| formula | case | theory | remark | result |
|---|---|---|---|---|
| addition WOCl4(g) + BCl3(g) → W(BCl2O)Cl5(g) | - | CCSD(T)//ωB97X-D3(BJ) | not checked against measurements | heat of reaction ΔH at 298 K -3.9 kJ mol⁻¹ |
| the gas-phase reaction CH2ICHO → CH2CO + HI | - | ωB97M(2)//PBE0-D3(BJ) | not checked against measurements | ΔH_rxn at 298 K 56.4 kJ mol⁻¹ |
| NbF5 + SiH2 → Nb(SiH2F)F4 (insertion, gas phase) | - | PW6B95-D3(BJ)//ωB97X-D3(BJ) | the same calculation in ωB97M-V missed its lab check on transition metals' reaction enthalpies | heat of reaction ΔH at 298 K -199.4 kJ mol⁻¹ |
| gas-phase reaction AlH2F → AlH + HF | - | r2SCAN-D4//PBE0-D3(BJ) | not checked against measurements | heat of reaction at 298 K (ΔH, negative if exothermic) 321.4 kJ mol⁻¹ |
| the gas-phase reaction Si(CH3)3(N(CH3)2) + Si(NH2)(OSiH3)3 → Si(CH3)3(NHSi(OSiH3)3) + HN(CH3)2 | second reactant: a molecular model of an amino group on oxide; surface modeled: silicon oxynitride | PW6B95-D3(BJ)//ωB97X-D3(BJ) | not checked against measurements | heat of reaction ΔH at 298 K -24.6 kJ mol⁻¹ |
| gas-phase reaction cyclo[C(CH3)CH2CH2CH2CH] → MeCpH + H2 | MeCpH: 1-methylcyclopentadiene | ωB97M(2)//PBE0-D3(BJ) | not checked against measurements | ΔH_rxn at 298 K 107.7 kJ mol⁻¹ |
| gas-phase reaction Zr(iBu)4 → ZrH(iBu)3 + Me2C=CH2 | - | PBE0-D3(BJ) | not checked against measurements | heat of reaction at 298 K (ΔH, negative if exothermic) 106.4 kJ mol⁻¹; entropy change of the reaction at 298 K and 1 bar 165 J/(mol K) |
| gas-phase reaction CH3CHNC(CH3)NC(CH2)CH3 → CH3CHNCNC(CH2)CH3 + CH3 | - | optB88-vdW//PBE0-D3(BJ) | not checked against measurements | ΔH_rxn at 298 K 303.5 kJ mol⁻¹ |
| vapor-phase conversion of WCl6 and Si2H6 into WHCl5 and SiH3SiH2Cl by exchange of ligands | - | ωB97M-V//ωB97X-D3(BJ) | not checked against measurements | heat of reaction ΔH at 298 K -18.7 kJ mol⁻¹; molar Gibbs energy change on reaction at 100 °C and a pressure of 1 bar -36.7 kJ mol⁻¹; molar Gibbs energy change on reaction at 200 °C and a pressure of 1 bar -41.4 kJ mol⁻¹; molar Gibbs energy change on reaction at 300 °C and a pressure of 1 bar -46.0 kJ mol⁻¹; molar Gibbs energy change on reaction at 400 °C and a pressure of 1 bar -50.6 kJ mol⁻¹ |
| gas-phase reaction CH3C(O)CHCO → CH3C(CH)O + CO | - | r2SCAN-D4//PBE0-D3(BJ) | not checked against measurements; a ground state's spin is unsure | ΔH_rxn at 298 K 333.4 kJ mol⁻¹ |
| addition RuO4(g) + CH3OH(g) → RuO2(OHCH2O)(OH)(g) | - | r2SCAN-D4//ωB97X-D3(BJ) | not checked against measurements | heat of reaction ΔH at 298 K -133.3 kJ mol⁻¹ |
| gas-phase reaction HfCpCl3 + Si(OOH)(OSiH3)3 → Hf(OOSi(OSiH3)3)CpCl2 + HCl | second reactant: a molecular model of a hydroperoxide; surface modeled: silica | PW6B95-D3(BJ)//ωB97X-D3(BJ) | not checked against measurements; the new group bends back onto the metal, which a surface may not allow | heat of reaction ΔH at 298 K -24.5 kJ mol⁻¹ |
| gas-phase reaction Si(NMe2)4 + HF → SiF(NMe2)3 + HNMe2 | - | ωB97M-V//PBE0-D3(BJ) | not checked against measurements | heat of reaction at 298 K (ΔH, negative if exothermic) -90.3 kJ mol⁻¹; Gibbs energy change on reaction at 298 K and 1 bar -106 kJ mol⁻¹; Gibbs energy change on reaction at 500 K and 1 bar -116 kJ mol⁻¹; Gibbs energy change on reaction at 700 K and 1 bar -125 kJ mol⁻¹ |
| the gas-phase reaction W(NtBu)2(NMe2)2 + H2O → W(NtBu)2(NMe2)(OH) + HNMe2 | - | PBE0-D3(BJ) | not checked against measurements | heat of reaction at 298 K (ΔH, negative if exothermic) -12.6 kJ mol⁻¹; entropy change of the reaction at 298 K and 1 bar 19 J/(mol K) |
| gas-phase reaction Y(iPr-fmd)3 + H2O → Y(OH)(iPr-fmd)2 + HiPr-fmd | iPr-fmd: N,N'-diisopropylformamidinato | PBE0-D3(BJ) | not checked against measurements | heat of reaction at 298 K (ΔH, negative if exothermic) 42.6 kJ mol⁻¹; entropy change of the reaction at 298 K and 1 bar 89 J/(mol K) |
| the gas-phase reaction Ru(C2H5)Cp(CO)2 + cyclo[OSiH2OSiH2OSiH2] → Ru(OSiH2OSiH2OSiH2CH2CH3)Cp(CO)2 | second reactant: a molecular model of a siloxane ring of three Si; surface modeled: silica | PBE0-D3(BJ)//ωB97X-D3(BJ) | not checked against measurements | heat of reaction ΔH at 298 K 69.8 kJ mol⁻¹ |
| gas-phase reaction WO2F2 + NH3 → WO2F(NH2) + HF | - | PBE0-D3(BJ) | not checked against measurements | heat of reaction at 298 K (ΔH, negative if exothermic) 28.0 kJ mol⁻¹; entropy change of the reaction at 298 K and 1 bar -3 J/(mol K) |
| gas-phase reaction MoO2Cl2 → MoO2Cl + Cl | - | RPBE//PBE0-D3(BJ) | - | ΔH_rxn at 298 K 400.8 kJ mol⁻¹ |
| MoO2Br2 + SiF2 → MoO2(SiBrF2)Br (insertion, gas phase) | - | PBE0-D3(BJ)//ωB97X-D3(BJ) | the same calculation in ωB97M-V missed its lab check on transition metals' reaction enthalpies; a species has a lower, rearranged form | heat of reaction ΔH at 298 K -107.7 kJ mol⁻¹ |
| bimolecular oxidative-addition reaction between RhCl(CO)(g) and H2(g) producing RhH2Cl(CO)(g) | - | r2SCAN-D4//ωB97X-D3(BJ) | the same calculation in ωB97M-V missed its lab check on transition metals' reaction enthalpies | heat of reaction ΔH at 298 K -147.4 kJ mol⁻¹ |
| the gas-phase reaction AlMe2(OiPr) + H2O → AlMe(OH)(OiPr) + CH4 | - | ωB97M(2)//PBE0-D3(BJ) | not checked against measurements | heat of reaction at 298 K (ΔH, negative if exothermic) -138.1 kJ mol⁻¹ |
| gas-phase reaction BH2OH → BHOH + H | - | ωB97M-V//PBE0-D3(BJ) in PySCF | not checked against measurements | ΔH_rxn at 298 K 438.2 kJ mol⁻¹ |
| gas-phase reaction Al(iBu)Cl2 → AlHCl2 + Me2C=CH2 | - | PBE0-D3(BJ) | not checked against measurements | heat of reaction at 298 K (ΔH, negative if exothermic) 123.9 kJ mol⁻¹; entropy change of the reaction at 298 K and 1 bar 155 J/(mol K) |
| the gas-phase ligand exchange Mo(CH2CHCH2)Cp(CO)2 + Si2H6 → MoHCp(CO)2 + CH2CHCH2SiH2SiH3 | - | ωB97M-V//ωB97X-D3(BJ) | not checked against measurements | heat of reaction ΔH at 298 K 143.9 kJ mol⁻¹; molar Gibbs energy change on reaction at 100 °C and a pressure of 1 bar 125.4 kJ mol⁻¹; molar Gibbs energy change on reaction at 200 °C and a pressure of 1 bar 120.9 kJ mol⁻¹; molar Gibbs energy change on reaction at 300 °C and a pressure of 1 bar 116.5 kJ mol⁻¹; molar Gibbs energy change on reaction at 400 °C and a pressure of 1 bar 112.1 kJ mol⁻¹ |
| the gas-phase ligand exchange Al(CH3)2Cl + Si2H6 → AlH(CH3)Cl + CH3SiH2SiH3 | - | r2SCAN-D4//ωB97X-D3(BJ) | not checked against measurements | heat of reaction ΔH at 298 K 10.7 kJ mol⁻¹ |
| the gas-phase reaction MoF3 → MoF2 + F | - | ωB97M-V//PBE0-D3(BJ) | - | ΔH_rxn at 298 K 528.5 kJ mol⁻¹ |
| the gas-phase reaction AlH2(OEt) → AlH + EtOH | - | ωB97M(2)//PBE0-D3(BJ) | not checked against measurements | heat of reaction at 298 K (ΔH, negative if exothermic) 250.5 kJ mol⁻¹ |
| the gas-phase reaction TeI2 + NH3 → TeI(NH2) + HI | - | PBE0-D3(BJ) | not checked against measurements | heat of reaction at 298 K (ΔH, negative if exothermic) 87.2 kJ mol⁻¹; entropy change of the reaction at 298 K and 1 bar 0 J/(mol K) |
| the gas-phase reaction cyclo[C(C(CH2)(CH3))CHCHC(CH3)CHCH] → cyclo[C(C(CH2)2)CHCHC(CH3)CHCH] + H | - | r2SCAN+rVV10//PBE0-D3(BJ) | - | ΔH_rxn at 298 K 343.9 kJ mol⁻¹ |
| gas-phase reaction AlH(CH3)Br → AlHBr + CH3 | - | ωB97M(2)//PBE0-D3(BJ) | not checked against measurements | ΔH_rxn at 298 K 349.3 kJ mol⁻¹ |
| gas-phase reaction IrCl(PF3)2 + NH3 → Ir(NH2)(PF3)2 + HCl | - | ωB97M-V//PBE0-D3(BJ) | not checked against measurements | heat of reaction at 298 K (ΔH, negative if exothermic) 56.3 kJ mol⁻¹; Gibbs energy change on reaction at 298 K and 1 bar 59 kJ mol⁻¹; Gibbs energy change on reaction at 500 K and 1 bar 60 kJ mol⁻¹; Gibbs energy change on reaction at 700 K and 1 bar 60 kJ mol⁻¹ |
| gas-phase reaction TaMe5 + HF → TaMe4F + CH4 | - | ωB97M-V//PBE0-D3(BJ) | - | heat of reaction at 298 K (ΔH, negative if exothermic) -211.1 kJ mol⁻¹; Gibbs energy change on reaction at 298 K and 1 bar -215 kJ mol⁻¹; Gibbs energy change on reaction at 500 K and 1 bar -218 kJ mol⁻¹; Gibbs energy change on reaction at 700 K and 1 bar -219 kJ mol⁻¹ |